Computed values

DD-r2SCAN run on gallium monoarsenide, selenium–vacancy complex (Se_{As}–V_{As}), total spin moment of 0 μB in the +2 charge state and 1 μB in the +1 charge state (remark: one charge is never the lowest (negative U); the pair isn't bound at some charges; the carrier changes its orbital on the way; one vibration describes it poorly; from an extrapolated curve; such barriers missed their lab check, and real ones can be far lower) finished: classical electron-capture energy barrier from the crossing of the configuration-coordinate curves, initial charge +2 = 0.04 eV
HISS run on ordered Hf0.5Zr0.5O2 [Pc], scandium–vacancy complex (Sc_{Hf}–V_{O}), O site, 2 Hf + 2 Zr neighbours at a mean 2.19 Å, net moment 1 μB at charge -2 and 0 μB at charge -3, metastable form at charge -3 (remark: the pair isn't bound at some charges; such barriers missed their lab check, and real ones can be far lower) finished: classical electron-capture energy barrier from the crossing of the configuration-coordinate curves, initial charge -2 = 0.11 eV, non-radiative electron-capture barrier by Marcus theory, starting from charge state -2 = 0.11 eV